First-principles data

Calculations on Mg9Si5 in R-3, rhombohedral with r²SCAN yield a Si 3p electron count per atom (filled states) of 4.3 and a centroid of the occupied Si 3p PDOS (E_VBM = 0) of -2.53 eV.
Calculations on SrCaIrGa in R3m, rhombohedral with r2SCAN+rVV10 yield an Ir 5d electron count per atom (filled states) of 8.4, an occupied Ir 5d band center relative to the Fermi level of -2.46 eV, a Ga 4s electron count per atom (filled states) of 1.5, an occupied Ga 4s band center relative to the Fermi level of -6.90 eV, a Ga 4p electron count per atom (filled states) of 2.5 and an occupied Ga 4p band center relative to the Fermi level of -3.01 eV.
With r²SCAN, we obtain for Hf3Al3N in Fd-3m, cubic a Hf 5d electron count per atom (filled states) of 3.0, an occupied Hf 5d band center relative to the Fermi level of -2.43 eV, an Al 3p electron count per atom (filled states) of 2.3, an occupied Al 3p band center relative to the Fermi level of -3.73 eV, a N 2p electron count per atom (filled states) of 4.1 and an occupied N 2p band center relative to the Fermi level of -5.02 eV.
With r2SCAN+rVV10, we obtain for C22H12N4 in P-1, triclinic a C 2p electron count per atom (filled states) of 2.7, a centroid of the occupied C 2p PDOS (E_VBM = 0) of -5.11 eV, a H 1s electron count per atom (filled states) of 0.7, a centroid of the occupied H 1s PDOS (E_VBM = 0) of -5.88 eV, a N 2p electron count per atom (filled states) of 3.5 and a centroid of the occupied N 2p PDOS (E_VBM = 0) of -3.96 eV.
With r2SCAN+rVV10, we obtain for CsNaAg2I4 in I222 a Cs 5p electron count per atom (filled states) of 6.0, a centroid of the occupied Cs 5p PDOS (E_VBM = 0) of -7.64 eV, an Ag 4d electron count per atom (filled states) of 9.9, a centroid of the occupied Ag 4d PDOS (E_VBM = 0) of -3.15 eV, an I 5p electron count per atom (filled states) of 5.6 and a centroid of the occupied I 5p PDOS (E_VBM = 0) of -1.76 eV.
With r²SCAN, we obtain for K2MgPuO6 in Fm-3m, cubic an O 2p electron count per atom (filled states) of 4.7 and a centroid of the occupied O 2p PDOS (E_VBM = 0) of -1.94 eV.
With r2SCAN+rVV10, we obtain for C13H13N3OS in P21 a C 2p electron count per atom (filled states) of 2.7, a centroid of the occupied C 2p PDOS (E_VBM = 0) of -5.28 eV, a H 1s electron count per atom (filled states) of 0.6, a centroid of the occupied H 1s PDOS (E_VBM = 0) of -6.37 eV, an O 2p electron count per atom (filled states) of 4.6 and a centroid of the occupied O 2p PDOS (E_VBM = 0) of -5.39 eV.
Calculations on La3Pd3Zn8 in Immm, orthorhombic with r²SCAN yield a La 5d electron count per atom (filled states) of 2.7, an occupied La 5d band center relative to the Fermi level of -2.32 eV, a La 4f electron count per atom (filled states) of 0.2, an occupied La 4f band center relative to the Fermi level of -1.64 eV, a Pd 4d electron count per atom (filled states) of 9.4 and an occupied Pd 4d band center relative to the Fermi level of -3.17 eV.
Calculations on Fr2TlYBr6 in Fm-3m, cubic with r2SCAN+rVV10 yield a Tl 6s electron count per atom (filled states) of 1.9, a centroid of the occupied Tl 6s PDOS (E_VBM = 0) of -3.19 eV, a Tl 6p electron count per atom (filled states) of 0.9, an Y 4d electron count per atom (filled states) of 1.7, a Br 4p electron count per atom (filled states) of 5.5 and a centroid of the occupied Br 4p PDOS (E_VBM = 0) of -1.75 eV.
Calculations on Pd6Sb2P in P-62m, hexagonal with r²SCAN yield a Pd 4d electron count per atom (filled states) of 9.3, an occupied Pd 4d band center relative to the Fermi level of -3.61 eV, a Sb 5s electron count per atom (filled states) of 1.6, an occupied Sb 5s band center relative to the Fermi level of -10.30 eV, a Sb 5p electron count per atom (filled states) of 3.3 and an occupied Sb 5p band center relative to the Fermi level of -4.52 eV.
Calculations on Cs3F5 in Fdd2, orthorhombic with r²SCAN yield a Cs 5p electron count per atom (filled states) of 5.9, a centroid of the occupied Cs 5p PDOS (E_VBM = 0) of -5.60 eV, a F 2p electron count per atom (filled states) of 5.5 and a centroid of the occupied F 2p PDOS (E_VBM = 0) of -1.77 eV.
With r2SCAN+rVV10, we obtain for CsCeFeSe3 in Cmcm, orthorhombic a Cs 5p electron count per atom (filled states) of 6.0, an occupied Cs 5p band center relative to the Fermi level of -9.06 eV, a Ce 5d electron count per atom (filled states) of 2.0, a Ce 4f electron count per atom (filled states) of 1.2, an occupied Ce 4f band center relative to the Fermi level of -0.51 eV and a Fe 3d electron count per atom (filled states) of 6.4.
With r2SCAN+rVV10, we obtain for LiIn3Cl6 in Fm-3m, cubic an In 5s electron count per atom (filled states) of 1.6, a centroid of the occupied In 5s PDOS (E_VBM = 0) of -2.13 eV, an In 5p electron count per atom (filled states) of 0.9, a Cl 3p electron count per atom (filled states) of 5.5 and a centroid of the occupied Cl 3p PDOS (E_VBM = 0) of -2.07 eV.
With r²SCAN, we obtain for SrGeV2O8 in C2/m an O 2p electron count per atom (filled states) of 4.9 and a centroid of the occupied O 2p PDOS (E_VBM = 0) of -2.15 eV.
Calculations on Au3GaSn in C2/m with r²SCAN yield an Au 5d electron count per atom (filled states) of 9.6, an occupied Au 5d band center relative to the Fermi level of -4.94 eV, a Ga 4s electron count per atom (filled states) of 1.4, an occupied Ga 4s band center relative to the Fermi level of -6.67 eV, a Ga 4p electron count per atom (filled states) of 2.3 and an occupied Ga 4p band center relative to the Fermi level of -4.07 eV.
With r²SCAN, we obtain for SrBi6O4(PO4)4 in P-1, triclinic an O 2p electron count per atom (filled states) of 5.0 and a centroid of the occupied O 2p PDOS (E_VBM = 0) of -2.62 eV.
Calculations on LaPtCuAl2 in P4/nmm, tetragonal with r²SCAN yield a La 5d electron count per atom (filled states) of 2.2, an occupied La 5d band center relative to the Fermi level of -2.41 eV, a La 4f electron count per atom (filled states) of 0.2, an occupied La 4f band center relative to the Fermi level of -1.92 eV, a Pt 5d electron count per atom (filled states) of 9.0 and an occupied Pt 5d band center relative to the Fermi level of -3.75 eV.
Calculations on ordered BaFe2As0.5P1.5 in Amm2, orthorhombic with r²SCAN yield an As 4p electron count per atom (filled states) of 4.4, an occupied As 4p band center relative to the Fermi level of -3.37 eV, a P 3p electron count per atom (filled states) of 4.3 and an occupied P 3p band center relative to the Fermi level of -3.61 eV.
With r2SCAN+U, we obtain for Rb4NpF10 in I4/m, tetragonal a F 2p electron count per atom (filled states) of 5.5 and an occupied F 2p band center relative to the Fermi level of -2.61 eV.
Calculations on AlTaW2O8 in P2/c, monoclinic with r2SCAN+U yield an Al 3p electron count per atom (filled states) of 0.6, a centroid of the occupied Al 3p PDOS (E_VBM = 0) of -5.78 eV, a Ta 5d electron count per atom (filled states) of 2.3, a centroid of the occupied Ta 5d PDOS (E_VBM = 0) of -5.73 eV, a W 5d electron count per atom (filled states) of 3.5 and a centroid of the occupied W 5d PDOS (E_VBM = 0) of -3.75 eV.
With r²SCAN, we obtain for TlCr3V2S8 in Cm, monoclinic a Tl 6s electron count per atom (filled states) of 1.9, a centroid of the occupied Tl 6s PDOS (E_VBM = 0) of -5.04 eV, a Tl 6p electron count per atom (filled states) of 0.9, a Cr 3d electron count per atom (filled states) of 4.7, a centroid of the occupied Cr 3d PDOS (E_VBM = 0) of -2.62 eV and a V 3d electron count per atom (filled states) of 3.7.
With r²SCAN, we obtain for Ni4Ge3As9 in Cm, monoclinic an As 4s electron count per atom (filled states) of 1.7, an occupied As 4s band center relative to the Fermi level of -11.36 eV, an As 4p electron count per atom (filled states) of 3.3 and an occupied As 4p band center relative to the Fermi level of -4.03 eV.
Calculations on CsZnVP6O18 in P1, triclinic with r2SCAN+U yield a Cs 5p electron count per atom (filled states) of 6.0, a centroid of the occupied Cs 5p PDOS (E_VBM = 0) of -7.10 eV, a Zn 3d electron count per atom (filled states) of 10, a centroid of the occupied Zn 3d PDOS (E_VBM = 0) of -4.09 eV, a V 3d electron count per atom (filled states) of 3.0 and a centroid of the occupied V 3d PDOS (E_VBM = 0) of -2.15 eV.
Calculations on NaTlSr2Br6 in R3, rhombohedral with r2SCAN+rVV10 yield a Tl 6s electron count per atom (filled states) of 2.0, a centroid of the occupied Tl 6s PDOS (E_VBM = 0) of -3.20 eV, a Tl 6p electron count per atom (filled states) of 0.8, a Br 4p electron count per atom (filled states) of 5.7 and a centroid of the occupied Br 4p PDOS (E_VBM = 0) of -1.51 eV.
With r²SCAN, we obtain for La6Ir3Pt in P21/m a La 5d electron count per atom (filled states) of 2.1, an occupied La 5d band center relative to the Fermi level of -2.39 eV, a La 4f electron count per atom (filled states) of 0.2, an occupied La 4f band center relative to the Fermi level of -2.34 eV, an Ir 5d electron count per atom (filled states) of 8.0 and an occupied Ir 5d band center relative to the Fermi level of -2.67 eV.
With r2SCAN+rVV10, we obtain for Cs2CdBr4 in P21/c, monoclinic a Cs 5p electron count per atom (filled states) of 6.0, a centroid of the occupied Cs 5p PDOS (E_VBM = 0) of -6.56 eV, a Cd 4d electron count per atom (filled states) of 10, a centroid of the occupied Cd 4d PDOS (E_VBM = 0) of -6.98 eV, a Br 4p electron count per atom (filled states) of 5.7 and a centroid of the occupied Br 4p PDOS (E_VBM = 0) of -0.95 eV.
With r²SCAN, we obtain for RbK2CdH5 in I4/mcm, tetragonal a Rb 4p electron count per atom (filled states) of 6.0, a centroid of the occupied Rb 4p PDOS (E_VBM = 0) of -10.48 eV, a K 3p electron count per atom (filled states) of 6.0, a centroid of the occupied K 3p PDOS (E_VBM = 0) of -13.33 eV, a Cd 4d electron count per atom (filled states) of 10 and a centroid of the occupied Cd 4d PDOS (E_VBM = 0) of -7.49 eV.
Calculations on La8AgSn2 in C2/m, monoclinic with r²SCAN yield a La 5d electron count per atom (filled states) of 2.3, an occupied La 5d band center relative to the Fermi level of -1.24 eV, a La 4f electron count per atom (filled states) of 0.1, an occupied La 4f band center relative to the Fermi level of -0.97 eV, an Ag 4d electron count per atom (filled states) of 9.7 and an occupied Ag 4d band center relative to the Fermi level of -5.37 eV.
Calculations on Cs3Sc3NpS8 in R-3m, rhombohedral with r2SCAN+rVV10 yield a S 3p electron count per atom (filled states) of 4.8 and a centroid of the occupied S 3p PDOS (E_VBM = 0) of -2.25 eV.
Calculations on ScNbIr2Bi2 in Pmn21, orthorhombic with r²SCAN yield a Bi 6s electron count per atom (filled states) of 1.6, a centroid of the occupied Bi 6s PDOS (E_VBM = 0) of -11.85 eV, a Bi 6p electron count per atom (filled states) of 3.5 and a centroid of the occupied Bi 6p PDOS (E_VBM = 0) of -3.74 eV.
With r²SCAN, we obtain for NbMn3Pt12 in P4/mmm, tetragonal a Nb 4d electron count per atom (filled states) of 4.1, an occupied Nb 4d band center relative to the Fermi level of -3.95 eV, a Mn 3d electron count per atom (filled states) of 5.5, an occupied Mn 3d band center relative to the Fermi level of -2.91 eV, a Pt 5d electron count per atom (filled states) of 9.0 and an occupied Pt 5d band center relative to the Fermi level of -3.58 eV.
With r²SCAN, we obtain for PbZrV2O8 in P-3m1, trigonal a Pb 6s electron count per atom (filled states) of 1.9, a centroid of the occupied Pb 6s PDOS (E_VBM = 0) of -5.20 eV, a Pb 6p electron count per atom (filled states) of 0.7, a centroid of the occupied Pb 6p PDOS (E_VBM = 0) of -2.97 eV, a Zr 4d electron count per atom (filled states) of 1.7 and a centroid of the occupied Zr 4d PDOS (E_VBM = 0) of -3.22 eV.